Within HSE06, cobalt at the aluminum position (CoAl) in wurtzite aluminium nitride (charge-neutral, N↑ − N↓ = 4) is found to have a distance from Co to N (the nearest N) of 1.92 Å, a stretching force constant between Co and N (the nearest N) of 7.7 eV/Å², a distance from Co to N (the 2nd to 3rd nearest N) of 1.94 Å, a stretching force constant between Co and N (the 2nd to 3rd nearest N) of 7.0 eV/Å², a distance from Co to N (the 4th nearest N) of 1.96 Å and a stretching force constant between Co and N (the 4th nearest N) of 5.9 eV/Å².